DD-PBE0 on HSE06 geometries run on rutile GeO2, Mn on the Ge site (Mn_Ge), charge -1, spin 2, about D2h symmetry, nucleus: Ge with 6 O at 1.87 to 1.93 Å, 3.41 Å from the atom with the most spin, mean of 4 alike finished: germanium-73 quadrupole coupling constant (QCC) = 13.6 MHz, spin density integrated over the atom's Voronoi cell = 0.002 electrons